Relaxed structures from a DFT study of the recoil ejection of AlF from the surface of initially bare Al(111), then modified (added F: 1.2 per nm²)

They can include metastable forms, forms that only their symmetry keeps from distorting, and reference structures, such as a clean host or a free molecule. Many lattices were held, and may come from another functional. Learned potentials proposed many of the starting structures, and made any amorphous part.

A slab (60 Al and 1 F atoms), relaxed in r2SCAN with the first 24 atoms held:
61
Lattice="9.7696 0 0 -4.8848 8.4608 0 0 0 25.4" pbc="T T F"
Al 3.256 0 2
Al 8.141 0 2
Al 0.814 1.41 2
Al 5.699 1.41 2
Al -1.628 2.82 2
Al 3.256 2.82 2
Al 0.814 4.23 2
Al 5.699 4.23 2
Al -1.628 5.641 2
Al 3.256 5.641 2
Al -4.071 7.051 2
Al 0.814 7.051 2
Al 1.628 0 4.303
Al 6.513 0 4.303
Al -0.814 1.41 4.303
Al 4.071 1.41 4.303
Al 1.628 2.82 4.303
Al 6.513 2.82 4.303
Al -0.814 4.23 4.303
Al 4.071 4.23 4.303
Al -3.256 5.641 4.303
Al 1.628 5.641 4.303
Al -0.814 7.051 4.303
Al 4.071 7.051 4.303
Al 2.438 1.399 6.664
Al 7.315 1.402 6.682
Al -0.006 2.813 6.668
Al 4.881 2.814 6.67
Al 2.441 4.216 6.682
Al 7.323 4.228 6.67
Al -0.004 5.633 6.666
Al 4.885 5.635 6.67
Al -2.445 7.046 6.683
Al 2.439 7.041 6.668
Al -0.007 8.452 6.664
Al 4.88 8.453 6.666
Al 0.799 1.397 9.024
Al 8.131 2.804 9.028
Al 0.81 4.211 9.029
Al 5.693 4.22 9.029
Al -1.631 5.632 9.028
Al 3.248 5.623 9.028
Al 0.811 7.031 9.024
Al 5.693 7.044 9.028
Al 3.242 8.448 9.03
Al 3.263 0.012 9.064
Al 5.663 1.399 9.069
Al 3.265 2.784 9.069
Al 8.949 1.405 11.375
Al 1.614 2.814 11.363
Al 6.509 2.824 11.371
Al -0.815 4.224 11.384
Al 4.076 4.229 11.371
Al 1.627 5.632 11.375
Al 6.511 5.637 11.377
Al -0.811 7.04 11.367
Al 4.066 7.047 11.384
Al 1.63 8.445 11.363
Al -3.268 8.458 11.367
Al 4.07 1.409 11.831
F 4.066 1.401 13.519
